| Formula | Space group | System | Method | Closest S-Rh contact [angstrom] | d(S–V_Rh) with the vacancy at the nearest ideal Rh site [angstrom] |
|---|---|---|---|---|---|
| Rh | Fm-3m | S trapped at a vacancy, S adjacent to 8 Rh | r2SCAN meta-GGA | 2.37 | 0.53 |